Computed values

hydrogen-covered silicon (111) surface, reaction H(g) + H* → H2(g) (abstraction by a radical) at a surface Si atom, surface cell area 1.15 nm² by HSE06-D3(BJ)//r2SCAN+rVV10 with a ωB97M-V cluster correction (remark: not checked against measurements) => energy of the separated products relative to the separated reactants -1.07 eV, reaction energy from separated reactants to adsorbed products, before desorption -1.10 eV, product desorption energy 0.03 eV
the reaction CH3C(CH2)NCCH* → CH3C(CH)NCCH* + H* on Co/Si-terminated CoSi(100) by RPBE//rev-vdW-DF2 => intrinsic activation energy of the surface step, from the adsorbed reactant 0.63 eV
*CHNC(CH₃)NC → *CNC(CH₃)NC + *H over Co(0001) by optB88-vdW//rev-vdW-DF2 (remark: not checked against measurements) => reaction energy relative to isolated adsorbed species, without coadsorbate interactions -0.53 eV
the gas-phase dissociative electron attachment e⁻ + OsMe2 → OsMe + CH3⁻ by ωB97M-V//ωB97X-D3(BJ) (remark: not checked against measurements) => thermodynamic threshold energy at 0 K 2.63 eV
one Cr atom on free-standing monolayer 1H-WS2 with a vacancy of one W and three of its S neighbours (cut from the upper face) by HSE06+rVV10 on r2SCAN+rVV10 geometries (remark: the same calculation in r2SCAN+rVV10 missed its lab check) => binding energy at the global-minimum site with respect to the free atom, positive if bound 4.12 eV, energy at the top of the pass-through barrier, relative to the atom far from the sheet -3.99 eV, energy at the most stable site relative to an adatom on the pristine sheet -3.29 eV, E_TS for penetration vs. adatom on the pristine sheet -3.16 eV
SiHMe3 adsorbed on Ru(0001), with a quarter layer of O in hcp hollows (2×2), coverage 0.99 per nm², reacted: split into SiC3H9 (on O) and H (on Ru), 1 Si-H bond opened by r2SCAN+rVV10 (remark: not checked against measurements; other products may be lower) => reactive adsorption energy relative to the gas-phase molecule (negative = exothermic) -2.08 eV
amorphous mixed oxide of indium, gallium and zinc in the atomic proportions 4:2:3, In atom (bonded to 5 O; 3.47 Å from the defect) at an O vacancy (charge +2; the missing O was bonded to 2 In and 2 Zn; nearest metals In at 2.2 Å, Zn at 2.3 Å, Zn at 2.4 Å, In at 2.5 Å and In at 3.4 Å) by LAK on r2SCAN geometries (remark: such values missed their lab check, which had only other elements; a learned potential made the glass) => indium-115 quadrupolar coupling C_Q -140 MHz
gas-phase ion-pair formation e⁻ + BMe(NH2)2 → BMe(NH2)⁺ + NH2⁻ + e⁻ by PBE0-D3(BJ)//ωB97X-D3(BJ) (remark: not checked against measurements) => thermodynamic threshold energy at 0 K 10.92 eV
AlH3(N(CH3)3) adsorbed on Al/Ni-terminated NiAl(110) precovered with 1.2 iPr-amd per nm², 1.64 nm² cell, iPr-amd: N,N'-diisopropylacetamidinate by optB88-vdW//rev-vdW-DF2 (remark: the same calculation in rev-vdW-DF2 missed its lab check on clean surfaces) => E_ads (negative if bound) -1.68 eV
Cl_i in a-In-Ga-Zn-O (In:Ga:Zn = 1:3:2), charge -1, as a chloride ion, with Cl bonded to Zn at 2.35 Å, In at 2.54 Å, In at 2.67 Å by r2SCAN (remark: a learned potential made the glass) => ω_max of the defect (harmonic, host fixed) 293 1/cm, Bader charge of that Cl -0.66 e
HCl/W(110) by detailed balance with unit sticking on r2SCAN+rVV10//rev-vdW-DF2 (remark: the same calculation in rev-vdW-DF2 missed its lab check on binding energies) => log10 k_des (s⁻¹) at 200 °C 10.0, log10 k_des (s⁻¹) at 300 °C 10.6, log10 k_des (s⁻¹) at 400 °C 11.1
SiOCH model surface of methylated a-SiO₂ (2.8 Si-CH₃/nm², 1.4 OH/nm²), reaction O-H* + RuCp2 → O-Ru(C5H5)* + CpH (RuCp2 = bis(cyclopentadienyl)ruthenium), 1.45 nm² supercell, gas pressure 10 Pa by transition-state theory on optB88-vdW//r2SCAN+rVV10 (remark: not checked against measurements; one patch of a glass that a learned potential made; the slab may have a lower form) => E_a,des of the gaseous product at 250 °C (Arrhenius) 1.38 eV, log10 k_des (k_des in s⁻¹) for the gaseous product at 250 °C 5.3
bare a-HfO₂, MoO2Cl2 adsorbed on a full inhibitor layer of butanethiol (bound by BuSH → C4H9S* + H*; 0.8 per nm²), 1.19 nm² surface unit cell by r2SCAN+rVV10 (remark: one patch of a glass that a learned potential made) => shortest distance from the molecule's Cl to the surface's Hf 2.77 Å, shortest distance from the molecule's O to the surface's Hf 2.13 Å, shortest distance from the molecule's Mo to the surface's O 1.95 Å, z-position of the precursor Mo relative to the top heavy atom of the undisturbed layer -0.5 Å, net molecular charge in the adsorbed state (Bader partitioning) -0.20 e
formation of cyclo[CCH₂CH₂CHCCH₂CH₂CH]* and H* from cyclo[CCH₂CH₂CHCHCH₂CH₂CH]* on the Ir(111) facet by harmonic transition-state theory on rev-vdW-DF2 (remark: this method missed its lab check on barriers) => decadic logarithm of the forward rate coefficient in s⁻¹ at 200 °C 12.6, decadic logarithm of the forward rate coefficient in s⁻¹ at 300 °C 12.7, decadic logarithm of the forward rate coefficient in s⁻¹ at 400 °C 12.7, log10 of the backward rate constant in site⁻¹ s⁻¹ at 300 °C and unit coverages 7.1
aqueous conversion of [Ag(NH3)(H2O)3]⁺ (roughly tetrahedral, singlet) to [Ag(NH3)(H2O)]⁺ (linear, singlet), mass-balanced with liquid-phase water by PBE0-D3(BJ)/SMD//B3LYP-D4 with no outer waters (remark: not checked against measurements) => standard ΔG at 25 °C -17.3 kJ/mol
hexagonal gallium(III) nitride, vacancy on the Ga sublattice next to a Ge substitutional on Ga (VGa–GeGa), charge -1, spin 1/2, about Cs symmetry, nucleus: Ga with 4 N at 1.92 to 1.97 Å, 1.92 Å from the atom with the most spin by r2SCAN on HSE06 geometries (remark: the isotropic part lacks core polarization; in a test radical the isotropic part was over 25% off the all-electron value) => isotropic hf interaction constant a of ⁶⁹Ga -97.4 MHz, b(⁶⁹Ga) (axial hf term, A∥ = a + 2b) 1.09 MHz
hydrogenated amorphous carbon (a-C:H) with 36% H (modelled as C96H54), reaction C=C + H2O → C(OH)-CH of one molecule with one C=C bond, at one 1.35 Å bond picked for a low transition state, with the attacked C bonded to 3 C, and the double bond's other C to 3 C at angles of 109° and 115° to the bond by rev-vdW-DF2 on r2SCAN+rVV10 geometries (remark: not checked against measurements; the glass is a bond-switching model) => ΔE(free molecule + empty glass → pre-reaction complex) -0.11 eV
gas-phase dissociation InMe3(PMe3) → InMe3 + PMe3 by PBE0-D3(BJ)//ωB97X-D3(BJ) (remark: not checked against measurements) => bond dissociation energy at 0 K 0.78 eV
ferroelectric o-phase (Pca21) Hf₀.₅Zr₀.₅O₂ (001) layer between two grounded Ti-terminated TiN (111) contacts, 8 cation planes thick, ordered alloy, rock-salt TiN strained to fit the film, abrupt single-domain model, polarization counted from cubic fluorite, with Ti in place of all the outermost cations at its top interface, polarized away from the top interface by LDA on r2SCAN+rVV10 geometries (remark: not checked against measurements; the film became distorted at an interface) => out-of-plane electric field E_film (negative if opposed to the polarization P) -4.3 MV/cm
Cu substituting for Co at the coincidence interface of Si-terminated CoSi2(111) with N-terminated WC-type TaN(0001), solute at the most open of the Co sites, 0.86 nm² of interface per solute, matching 7:12 surface unit cells, rotated 10.9°, TaN at -2.2% and -2.2% strain by r2SCAN (remark: not checked against measurements; an idealized interface, with no sites tried inside the TaN; a lower structure may exist; the clean interface may be only metastable) => E_seg vs. substitutional solute in bulk CoSi₂ (E_seg < 0: segregation favored) -0.01 eV
aniline adsorbed on β-Si3N4(0001) with 6.0 OH and 6.0 NH per nm², undissociated, 0.67 molecules/nm² by r2SCAN+rVV10 (remark: the surface is metastable, as it has a lower form) => minimum H-bond length, adsorbate N-H···O (H···acceptor distance) 2.04 Å, largest C-N bond length change upon adsorption -0.017 Å
low-density amorphous InGaZnO₄ (5.24 g/cm³), Zn atom (bonded to 5 O; 3.78 Å from the defect) at interstitial H (charge -1; as a hydroxyl; nearest metals Ga at 2.5 Å, In at 2.6 Å, In at 2.8 Å, In at 2.8 Å and In at 3.1 Å) by r2SCAN (remark: not checked against measurements; a learned potential made the glass; metals trap two of the electrons, and in HSE06 such forms are almost never as stable as charge +1; without the cell's charged background, about 0.2 eV higher per unit of positive charge; with the core hole its sign may differ) => initial-state Zn 1s core-level binding energy shift relative to the Zn average in the defect-free film 0.15 eV, initial-state Zn 1s core-level binding energy shift relative to the same atom in the defect-free structure -0.07 eV
free-standing BiOCl monolayer with Sn at the Bi site by dielectric-dependent range-separated hybrid r2SCAN (remark: one charge is never the lowest in HSE06 (negative U); such values missed their lab check) => (+/0) defect level above the top of the valence band 3.03 eV, (+/0) defect level below the bottom of the conduction band 1.90 eV, position of the +1/0 defect transition level relative to E_vac -5.78 eV, (0/-) defect level above the top of the valence band 2.56 eV, (0/-) defect level below the bottom of the conduction band 2.37 eV, position of the 0/-1 defect transition level relative to E_vac -6.25 eV
Mo (110), bare, reaction Mo(PhEt)2 → C16H19Mo* + H* (by C-H scission; Mo(PhEt)2 = bis(ethylbenzene)molybdenum) at a full inhibitor layer of 3-hexyne (bound by hexyne → C6H9* + ½ H2; 3.3 per nm²), 1.54 nm² supercell, gas pressure 10 Pa by transition-state theory on r2SCAN+rVV10 (remark: not checked against measurements; with estimated vibrations) => Arrhenius activation energy E_a with the adsorbed state as initial state, T = 250 °C 1.81 eV, lg(A/s⁻¹) for the forward reaction of the adsorbed reactant, T = 250 °C 12.5, log k (base 10, k in s⁻¹) for the surface reaction from the adsorbed state at 250 °C -4.9, log k_b (base 10, backward reaction, s⁻¹) at 250 °C 4.7
nickel monosilicide (space group Pnma, no. 62), freestanding 0.77 nm thick membrane with (100) surface orientation, made, [010] transport at 300 K, 12 atomic layers, two Si-terminated surfaces with an as-cut outer Si–Ni interlayer distance of 0.87 Å by PBEsol on rescaled r2SCAN geometries (remark: not checked against measurements) => Sharvin conductance per unit width 6.53 G₀/nm, ballistic conductance normalised to cross-sectional area 0.661 ×10¹⁵ S/m², ratio of ballistic conductance per cross-sectional area to that of the bulk 1.14, bulk-normalized conductivity (CRTA, same τ as bulk) 0.757
hydroxylated m-ZrO₂(1̄11) slab with 4.5 bridge-bonded OH per nm² of surface, Zr atom (in C4H13N2OZr; bonded to 2 N and O, and to 2 O of the surface) of the adsorbed product of the step O-Zr(NMe2)3* + H2O → O-Zr(NMe2)2(OH)* + HNMe2 (earlier: Zr(NMe2)4 binds at O-H and loses NMe2 as HNMe2), surface concentration Γ = 0.75 nm⁻² by r2SCAN on r2SCAN+rVV10 geometries (remark: the product may have lower forms) => Q_Bader of Zr (ground state) 2.47 e, Bader charge on core-ionised Zr, counting the hole's positive charge 2.45 e, Bader electrons gained by the adsorbate upon core-hole creation (overestimates the charge transfer) 0.43
amorphous mixed oxide of indium, gallium and zinc in the atomic proportions 2:1:2, O atom (bonded to 2 In, 1 Ga and 1 Zn; 3.53 Å from the defect) at an O vacancy (charge 0; the missing O was bonded to 1 In, 1 Ga and 1 Zn; nearest metals Zn at 1.7 Å, In at 1.8 Å, Ga at 2.4 Å, Zn at 2.9 Å and In at 3.2 Å) by r2SCAN (remark: such values missed their lab check; a learned potential made the glass) => ¹⁷O quadrupole coupling constant (C_Q) -0.72 MHz, η_Q 0.38
gas-phase reaction HfF3(OH) → HfF2(OH) + F by PBE0-D3(BJ) => Hf-F internuclear distance to the outgoing ligand in the undissociated reactant 1.896 Å, Σ(Wiberg-Mayer bond orders) to the leaving ligand 0.82, relaxed force constant (1/compliance constant) of the scissile bond 417 N/m, net Bader charge on the leaving group in the reactant -0.71 e, vertical bond dissociation energy, electronic energy only 674 kJ/mol
amorphous mixed oxide of indium, gallium and zinc in the atomic proportions 1:3:6, H atom (of a hydroxyl; nearest O at 1.005 and 1.69 Å; its O has Ga at 1.90 Å (which has 4 O), Zn at 2.08 Å (4 O), Zn at 2.18 Å (4 O)) at interstitial H (charge -1; as a hydroxyl; nearest metals Ga at 2.3 Å, Zn at 2.4 Å, Zn at 2.7 Å, Zn at 2.8 Å and In at 3.0 Å) by LAK on r2SCAN geometries (remark: such values missed their lab check, which had only other elements; a learned potential made the glass; metals trap two of the electrons, and in HSE06 such forms are almost never as stable as charge +1) => C_Q(²H) 0.183 MHz, η_Q 0.09
ion-pair dissociation of gaseous W(NO) into W⁺ and NO⁻ by electron impact by CCSD(T)//ωB97X-D3(BJ) (remark: not checked against measurements; some of this molecule's thresholds have a large triples correction; a ground state's spin is unsure) => thermodynamic threshold energy at 0 K 10.54 eV
polar orthorhombic (Pca21) HfO₂ with La on 6.25% of the cation sites and Nb on 6.25% of the cation sites, stress-free, Hf₂₈La₂Nb₂O₆₄ SQS supercell, one configuration by r2SCAN (remark: not checked against measurements) => a-axis length 5.276 Å, unit-cell edge b 5.070 Å, cell length c 5.097 Å
bixbyite indium(III) oxide (space group Ia3̄, no. 206), Hf substitutional on In (HfIn), In position of site symmetry C2, defect charge +1 by PBEsol => shortest Hf–O distance around Hf (×2) 2.06 Å, force constant k of the Hf–O stretch (2 nearest O atoms) 7.2 eV/Å², hafnium–oxygen separation for the 3rd to 4th closest neighbouring oxygen atoms 2.08 Å, Hf–O bond-stretching force constant k (3rd–4th closest O atoms) 6.8 eV/Å², d(Hf–O) for the 5th–6th nearest O atoms 2.17 Å, Hf–O stretching force constant for the 5th to 6th nearest O atoms 3.4 eV/Å²